DFT results

Compound & Symmetry & System & Theory & Remark & Result \\
\hline
AgPd$_3$Te & P2$_1$/m, No. 11 & - & WC & doubtful: it includes the strain energy of another functional's geometry & E$_f$ -0.16 eV atom⁻¹ \\
FeZr$_5$Sb$_3$ & P6$_3$/mcm, No. 193 & point defect Ni$_{\mathrm{Fe}}$, site fraction 1/4 & PBEsol+DMFT & - & long-time d-shell moment in the paramagnet (maximum over sites) 0.764 μ_B; largest equal-time local magnetic moment of any d shell 1.900 μ_B \\
Nb$_2$O$_5$ & P$\bar{1}$, No. 2 & point defect Sn$_{\mathrm{Nb}}$, site fraction 1/8 & DFT-HSE06 & - & cell parameter a 3.829 Å; lattice parameter b 4.005 Å; unit-cell parameter c 6.699 Å; mean dopant–neighbour distance over the 6 closest atoms 2.037 Å; ΔV$_{atom}$/V$_{atom}$ 1.182 % \\
WZrO$_4$ & I4$_1$/amd, No. 141 & point defect Nb$_{\mathrm{Zr}}$, site fraction 1/4 & DFT-PBEsol & - & substitutional energy 3.06 eV \\
Nb2PtAl3 & P63/mmc & - & DFT-PBEsol & - & density of states within about 0.4 eV of the Fermi energy 0.422 states/eV per atom; G$_{VRH}$ 108.5 GPa; E$_{VRH}$ 270.8 GPa; C$_{11}$ 315.3 GPa; C$_{12}$ 85.14 GPa; C$_{13}$ 118.3 GPa \\
(10$\bar{1}$0) BiAgCa surface & P6$_3$mc, No. 186 & 4.2 Å thick layer & DFT-PBEsol & - & surface energy per unit area 0.79 J m-2 \\
FeCd$_4$OSe$_4$ & I$\bar{4}$, No. 82 & - & SevenNet-l3i5 (machine-learned potential) & - & bulk modulus B$_0$ 52 GPa \\
Nb4Cr4CN3 & Amm2 & Cl substituting for N (site 2 of 2), 1 in 6 & DFT-HSE06 & - & density of states within about 0.4 eV of the Fermi energy 0.258 states/eV per atom \\
(0001) Co$_3$Nb surface & R$\bar{3}$m, No. 166 & 20.5 Å thick layer & DFT-r2SCAN & - & magnetic moment 0.51 μB per atom \\
Bi$_2$Sb$_4$S$_3$Te$_6$ & Cm, No. 8 & sheet, 1-layer-thick film & rVV10 & - & ionization energy 5.37 eV \\
Al$_4$GaB$_3$N$_8$ & Cm, No. 8 & neutral point defect Va$_{\mathrm{N}}$ (site 5 of 8), vs. pure elements, 48 atoms/cell & DFT-HSE06 & - & formation energy 5.10 eV \\
Ca$_5$SrS$_6$ & C2/m, No. 12 & point defect As$_{\mathrm{S}}$ (site 2 of 2), site fraction 1/24 & DFT-r2SCAN & - & total spin moment per cell 1 μ_B \\
Al$_6$PtNi$_3$Ru$_2$ & P4/mmm, No. 123 & point defect Ge$_{\mathrm{Al}}$ (site 1 of 3), 4.17% Ge doping & DFT-r2SCAN & - & cell parameter a 3.012 Å; unit-cell parameter c 16.93 Å; mean dopant–neighbour distance over the 14 closest atoms 2.740 Å; ΔV$_{atom}$/V$_{atom}$ 0.302 % \\
Ti4NiAl7 & Immm & (001) surface, 12.0 Å film & DFT-HSE06 & - & density of states within about 0.2 eV of the Fermi energy 0.424 states/eV per atom \\
CoPd & P-6m2 & (11-20) surface, 5.3 Å film & DFT-HSE06 & - & magnetic moment 1.22 μB per atom \\
Ga$_2$ZnPdSr & I$\bar{4}$m2, No. 119 & - & DFT-r2SCAN & - & cell parameter a 4.428 Å; unit-cell parameter c 10.30 Å; calculated density 6.562 g/cm^3; mean NN distance 2.715 Å; minimum atomic pair distance r$_{min}$ 2.545 Å \\
(10$\bar{1}$1) Ni$_2$Pd surface & P$\bar{3}$m1, No. 164 & 8.8 Å thick layer & DFT-r2SCAN & - & density of states within about 0.2 eV of the Fermi energy 1.010 states/eV per atom; spin polarisation in the vicinity of the Fermi level -63.27 %; largest atomic spin magnetic moment 0.979 μ_B \\
ordered Al$_{0.75}$Ga$_{0.25}$P$_{0.5}$As$_{0.5}$ & P$\bar{1}$, No. 2 & - & DFT (LDA) & - & calculated band gap 0.40 eV \\
(10$\bar{1}$0) HfSc$_2$Mg surface & R$\bar{3}$m, No. 166 & 4.6 Å thick layer & HSE12 & - & work function Φ 3.55 eV \\
V$_2$Ta$_3$C$_5$ & I4/mmm, No. 139 & - & PET-OMAD-S (machine-learned potential) & - & E$_f$ -0.58 eV atom⁻¹ \\
(11$\bar{2}$0) Ni$_2$PdCo surface & R3m, No. 160 & 3.8 Å thick layer & DFT-HSE06 & doubtful: the run may have ended in a false, metastable or unconverged electronic or spin state & work function Φ 4.37 eV \\
InPt$_2$Ce$_2$ & P4/mbm, No. 127 & - & PET-OMat-S (machine-learned potential) & - & E$_f$ -1.02 eV atom⁻¹ \\
(001) cubic CrN surface & - & 18.2 Å thick layer & DFT-PBEsol & not the ground state; doubtful: the cell isn't fully relaxed & work function Φ 4.11 eV \\
Ga$_2$InN$_2$As & Imm2, No. 44 & - & DFT-PBEsol & - & density of states within about 0.2 eV of the Fermi energy 0.156 states/eV per atom \\